Simulation summary

The (010) surface of SiC in Cm (7.2 Å film) was studied in LDA (remark: doubtful: it includes the strain energy of another functional's geometry), where its specific surface energy equals 1.24 J m⁻². When SiC (phase not stated) is measured, the mean surface energy is 2.8 J/m² (ceramic).

rock-salt NbC in Fm-3m was studied in PBE, where its E_form equals -0.61 eV atom⁻¹. In the lab, NbC (Fm-3m) shows a formation enthalpy of -140.6 kJ/mol (fcc, 298 K).

Sn₂SiGe₃ in Cm was studied in PBEsol, where its cell length a equals 13.88 Å, its unit-cell edge length b equals 4.193 Å, its unit-cell parameter c equals 5.929 Å, its D_calc equals 5.140 g/cm³, its average nearest-neighbor distance equals 2.495 Å and its β (conventional cell) equals 115.2 deg.

Within PBEsol, the (11-20) surface of InNbSi2 in R3m (3.4 Å film) (remark: doubtful) is found to have a D(E) averaged from about 0.2 eV below to about 0.2 eV above E_F of 0.406 states/eV per atom.